First-principles data

first intermediate in the aqueous cleavage of the Ge-O bond of GeF3-OSi(OH)3 (a cluster model of a silicate of Ge) by H2O2 (keeping its O-O bond), 3 further explicit waters, etchant at 1 mol/L, associative path; at this point: adduct / B3LYP-D4/C-PCM / Ge-O bond distance (bond to the leaving group) 1.754 Å
first TS of Ge-O cleavage (GeO$_2$ cluster model Ge(OH)$_3$-OGe(OH)$_3$, etching species F⁻, aqueous), 4 further explicit waters, etchant at 1 mol/L, associative path; at this point: Ge-F forms / B3LYP-D4/C-PCM / Ge-O bond distance (bond to the leaving group) 1.778 Å / imaginary frequency magnitude 101 cm-1 / d(Ge–F) of the forming bond 2.311 Å / ∠(forming bond, bond to LG) 83 °